DFT results

Compound, Symmetry, Theory, Remark, CBM effective mass [m₀]
BeCd3Se2Te2, No. 5, DFT (r2SCAN), -, 0.13
RbTaSI2Cl2, No. 5, rMGGAC, -, 2.23
Na2SrSnCl6, No. 146, DFT (r2SCAN), -, 1.35
CsRbPb2STe2, No. 8, DFT (r2SCAN), -, 0.63
KNaPb2Br6, No. 146, r2SCAN+rVV10, doubtful, 0.66
Ag3AuSe2, No. 166, MS1, -, 0.39
MgCu2SiS2TeSe, No. 1, r2SCAN+D3(BJ), -, 0.24
Zn5STe4, No. 44, DFT-PBEsol, -, 0.10
KRb2BP2, I4/mmm, DFT (r2SCAN), -, 0.49
Te3Se5O18, No. 146, rVV10, doubtful, 7.95
GaAlPSb, No. 17, DFT-PBEsol, -, 0.10
Cs3AgBr2, I4/mmm, DFT-PBEsol, -, 0.41
Mg2YNbO6, No. 146, MVS, doubtful, 2.19
BaMgSbH, No. 156, optB88-vdW, -, 0.29
Ga2AsPSe6Te2, No. 1, DFT-PBEsol, -, 0.83
MgAg2SiS4, No. 82, r2SCAN+rVV10, -, 0.25